DFT results

epsilon-bismuth oxide [#56], (001) in-plane biaxial strain of -2.4% / r2SCAN / calculated E_gap 2.49 eV; vs experimental value: unstrained Bi2O3 (α, monoclinic, P21/c): band gap = 2.85 eV
tetragonal La2Ru2PbSi [#99] / PBEsol / calculated E_gap 0.00 eV
Cd2Ge2PAs3 [C2], on the lattice of Hg2Ge2PAs3 / HSE06 / calculated E_gap 0.74 eV
monoclinic Cu2B2SSe3 [#7] / M06-SX / calculated E_gap 2.59 eV
triclinic C6H12N2PdS4 [#2], 3 GPa / HSE06+D3 / calculated E_gap 3.25 eV
monoclinic ordered Ge0.5Si2.5C [#6] / PBEsol / calculated E_gap 0.00 eV
Sn5Se4Te [Immm] / r2SCAN / calculated E_gap 0.00 eV; vs experimental value: SnSe0.8Te0.2 (alloy, Pnma): optical gap = 0.6 eV (298 K, Te content approximately 20%, near solubility limit)
tetragonal MgHg2ZnTe4 [#115], uniaxially strained by -1% along [001] / WC / calculated E_gap 0.47 eV